Computed values

Ti2Mo (I4/mmm, #139) | PET-OMat-S (machine-learned potential) | lowest Γ-point phonon frequency excluding acoustic modes (imaginary reported as negative): 161.2 cm^-1